1. ordered Ge0.5Si0.5O2 in No. 12: PBE+D3(BJ) (remark: doubtful: it includes the strain energy of another functional's geometry) energy relative to the Pmn21 ordering -1.193 meV atom⁻¹
2. O4 Ta1 Y1 in No. 44: DFT (PBE) (remark: doubtful: it includes the strain energy of another functional's geometry) energy relative to the Pmn21 ordering -0.003 meV atom⁻¹
3. ordered Sn0.5Ge0.5S in No. 9: DFT (PBEsol) (remark: doubtful: it includes the strain energy of another functional's geometry) energy relative to the Pmn21 ordering -3.625 meV atom⁻¹
4. InGaP2 in Amm2: DFT-LDA (remark: doubtful: it includes the strain energy of another functional's geometry) energy relative to the Pmn21 ordering 10.33 meV atom⁻¹
5. Ga1 Li1 S2 in No. 8: DFT-LDA (remark: doubtful: it includes the strain energy of another functional's geometry) energy relative to the Pmn21 ordering 27.96 meV atom⁻¹
6. Ge2SSe in P21/m: rVV10 energy relative to the Pmn21 ordering -0.510 meV atom⁻¹
7. N4 W1 Zn3 in No. 4: DFT (PBE) (remark: doubtful: it includes the strain energy of another functional's geometry) energy relative to the Pmn21 ordering 154.6 meV atom⁻¹
8. ordered Mg0.25Zn0.75O in No. 26, Pmc21 order with 33% unlike pairs: PBE+D3 (remark: doubtful: it includes the strain energy of another functional's geometry) energy relative to the Pmn21 ordering -0.756 meV atom⁻¹
9. ordered WS0.5Se1.5 in No. 156: PET-OMat-S+D3(BJ) (machine-learned potential) energy relative to the Pmn21 ordering 2.685 meV atom⁻¹
10. MgZn3S4 in Pm, Pm order with 33% unlike pairs: DFT (PBEsol) energy relative to the Pmn21 ordering 2.951 meV atom⁻¹
11. ordered WS1.5Se0.5 in No. 25: GFN1-xTB (tight binding) energy relative to the Pmn21 ordering 1.306 meV atom⁻¹
12. SnSiO4 in Pmn21, Pm order with 33% unlike pairs: DFT (PBE) (remark: doubtful: it includes the strain energy of another functional's geometry) energy relative to the Pmn21 ordering 0.018 meV atom⁻¹
13. ordered Hf0.5Zr0.5Si in No. 14: r2SCAN+SOC (remark: doubtful: it includes the strain energy of another functional's geometry) energy relative to the Pmn21 ordering 0.894 meV atom⁻¹
14. ordered In0.5Ga0.5As in No. 43: DFT (PBE) (remark: doubtful: it includes the strain energy of another functional's geometry) energy relative to the Pmn21 ordering -5.403 meV atom⁻¹
15. ordered Mg0.5Zn0.5O in No. 8, Cm order with 54% unlike pairs: r2SCAN+D4 (remark: doubtful: it includes the strain energy of another functional's geometry) energy relative to the Pmn21 ordering -4.926 meV atom⁻¹